Simulation summary

Li5Al4(11-20) surface [No. 164], 4.5 Å slab by PBE+D3(BJ) (remark: doubtful) → density of states N(E) averaged over approximately EF ± 0.2 eV 0.241 states/eV per atom
InBPAs [No. 156] by PBEsol → density of states N(E) averaged over approximately EF ± 0.2 eV 0.081 states/eV per atom
Ag2In3 [P-3m1], (10-10) surface, 12.2 Å film by PBEsol → density of states N(E) averaged over approximately EF ± 0.2 eV 0.479 states/eV per atom
W2GeSi3 [Amm2], (010) surface, 9.2 Å film by PBE → density of states N(E) averaged over approximately EF ± 0.2 eV 0.554 states/eV per atom